DFT results

Calculations on intermetallic Fe$_2$Pt$_3$Pd$_3$ (P4mm) with DFT-r2SCAN yield an electronic density of states near the Fermi level (within about 0.4 eV) of 0.766 states/eV per atom, a spin polarization near E$_F$ of -36.28 % and a highest spin moment of any atom of 3.528 Bohr magnetons.
Calculations on LuAlO$_3$ (lutetium aluminum oxide) (R$\bar{3}$c) with DFT-PBEsol yield a volume of 10 Å^3/atom.
Calculations on a (101)-oriented surface of LaRu$_2$Si$_2$ (lanthanum ruthenium silicide) (I4/mmm) (11.7 Å thick) with DFT-PBE yield a vacuum work function of 4.5 eV.
Calculations on a Cl atom occupying a Se lattice site ($\mathrm{Cl_{Se}}$) in GeSeTh (I4/mmm) (10% Cl substitution) with DFT-PBEsol yield an electronic density of states near the Fermi level (within about 0.4 eV) of 0.258 states/eV per atom.
With DFT-PBEsol, we obtain for a (11$\bar{2}$0)-oriented surface of ZrTaNb$_2$N$_4$ (zirconium tantalum niobium nitride) (P3m1) (7.5 Å thick) a γ$_{surf}$ of 2.8 J m-2.
Calculations on a (010)-oriented surface of GeN$_4$Si$_2$ (P2$_1$/m) (4.4 Å thick) with MACE-MPA-0 (machine-learned potential) yield a γ$_{surf}$ of 2.3 J m-2.
Calculations on a neutral Se vacancy ($\mathrm{V_{Se}}$) (site 3 of 3) in Cd$_6$Se$_5$Te (R3) (relative to the pure elements, supercell of 24 atoms) with DFT-r2SCAN (remark: doubtful: it includes the strain energy of another functional's geometry) yield a formation energy of 2.8 eV.
Calculations on GaNO$_4$ (I$\bar{4}$) with DFT (LDA) yield a theoretical direct band gap of 5.014 eV.
Calculations on a Ge atom occupying an Al lattice site ($\mathrm{Ge_{Al}}$) (11-fold site) in intermetallic Ti$_2$NbAl$_3$ (P$\bar{3}$m1) (1 out of 18) with DFT-PBEsol yield a substitution energy of -0.4 eV.
With DFT-PBEsol, we obtain for Si substituting for As in Na3AsSe3 (P213) (1 in 4) a total magnetic moment per cell of 1 Bohr magnetons and a highest spin moment of any atom of 0.190 Bohr magnetons.
Calculations on a (100)-oriented surface of intermetallic WMo$_3$ (C2/m) (4.4 Å thick) with DFT-r2SCAN yield a mean NN distance of 2.571 Å, a film thickness measured between the outermost atomic centers of 2.088 Å and a shortest interatomic distance of 2.571 Å.
With DFT-PBEsol, we obtain for the (110) surface of zinc-blende CdS (F-43m) (4.2 Å film) a theoretical direct band gap of 2.122 eV. When bulk CdS (sphalerite, F-43m) is measured, the band gap is 2.42 eV (298 K).
With PET-OMat-S+D3(BJ) (machine-learned potential), we obtain for BiSbTe$_3$ (P2/m) a volume of 33 Å^3/atom.
Calculations on a (001)-oriented surface of intermetallic W$_2$Mo (I4/mmm) (18.9 Å thick) with DFT-r2SCAN yield an electronic density of states near the Fermi level (within about 0.2 eV) of 0.741 states/eV per atom.
Calculations on Cd substituting for In (next to 1 As and 3 P) in CuPt-ordered In2PAs (R3m) (1 in 14) with DFT-PBEsol yield a unit-cell parameter a of 4.217 Å, a lattice parameter c of 20.77 Å, an average distance from the dopant site to its 4 nearest neighbors of 2.573 Å and a relative change in volume per atom of -0.628 %.
Calculations on a sheet of Al2SbAs (P4mm) (1 layer) with DFT (LDA) (remark: doubtful) yield an EA of 4.8 eV.